When an In_B⁰ center in InAl₂BP₄ (Pm) (32-atom cell, from the pure elements) is calculated with r²SCAN+SOC (remark: doubtful: it includes the strain energy of another functional's geometry), the formation enthalpy is -1.68 eV.

We ran hybrid DFT (HSE06) on a Ca_Mg⁰ center in Ca₂MgSbBi (Cmc2₁) (30-atom cell, from the pure elements) (remark: doubtful: it includes the strain energy of another functional's geometry) and found that its formation enthalpy is -0.15 eV.

We ran DFT-PBEsol on a neutral Hg vacancy (site 2 of 3) in HgZnSSe (Cm) (48-atom cell, from the pure elements) (remark: doubtful) and found that its formation enthalpy is 1.22 eV.

When a V_Ag⁰ center in Ag₂CuTiS₄ (I4̄2m) (40-atom cell, from the pure elements) is calculated with DFT-PBEsol, the formation enthalpy is 1.13 eV.

We ran hybrid DFT (HSE06) on a Pd_Ge⁰ center in Pd₄Ge (Cmmm) (30-atom cell, Ge-rich) (remark: doubtful: it includes the strain energy of another functional's geometry) and found that its formation enthalpy is 4.20 eV.

When a Cᵢ⁰ center in Y₅Ge₃ (Fmmm) (32-atom cell, Y-rich) is calculated with hybrid DFT (HSE06) (remark: doubtful: it includes the strain energy of another functional's geometry), the formation enthalpy is 0.48 eV.

When a Bᵢ⁰ center in Y₆Zn₅Sn (Immm) (24-atom cell, from the pure elements) is calculated with DFT (LDA) (remark: doubtful: it includes the strain energy of another functional's geometry), the formation enthalpy is 0.70 eV.

When a Teᵢ⁰ center in Ca₆LaTe₈ (I4/mmm) (30-atom cell, from the pure elements) is calculated with r²SCAN+SOC (remark: doubtful: it includes the strain energy of another functional's geometry), the formation enthalpy is 0.72 eV.